{"formula": "zirconium nitride fluoride", "sg": "R-3m", "xc": "r2SCAN", "remark": "without LO-TO splitting", "ω_max(Γ) [cm-1]": 617}
{"formula": "RbAcSnS4", "sg": "P21/m", "xc": "r²SCAN+rVV10", "remark": "has imaginary modes; without LO-TO splitting", "ω_max(Γ) [cm-1]": 384}
{"formula": "C7H6N2S", "sg": "P21/m", "xc": "r²SCAN+rVV10", "remark": "without LO-TO splitting", "ω_max(Γ) [cm-1]": 3329}
{"formula": "Ca4V2O9", "sg": "P-3c1", "xc": "r2SCAN", "remark": "without LO-TO splitting", "ω_max(Γ) [cm-1]": 763}